Formula & Space group & Case & Method & Result \\
\hline
Li2CaI4 & Cmmm & (010) surface & r2SCAN+rVV10 & surface energy 0.26 J/m^2 \\
Al2 Ca1 O7 Sb2 & #155 & - & diffusion Monte Carlo on cohesion (with LDA's fixed nodes, against r2SCAN) & ΔE_coh (DMC − DFT) 0.00 eV per atom \\